First-principles data

hybrid DFT (HSE06) predicts that a hexagonal Sc3RuCo2Sn3(10-10) slab (space group P-62m, No. 189) (6.4 Å thick film) has a theoretical band gap of 0.00 eV.